DFT results

D022 Al3Ti (#139) was studied in DFT (PBEsol), where its ρλ along the c-axis equals 14.66 10⁻¹⁶ Ω m².
AlB2-type ZrB2 (P6/mmm) was studied in vdW-DF-cx, where its ρλ along the c-axis equals 24.90 10⁻¹⁶ Ω m².
Within DFT (PBEsol), LaRh2B2C (I4/mmm) is found to have a ρλ along the c-axis of 18.59 10⁻¹⁶ Ω m².
Within r2SCAN meta-GGA, CuRu3Al2 intermetallic (#164) is found to have a ρλ along the c-axis of 9.597 10⁻¹⁶ Ω m².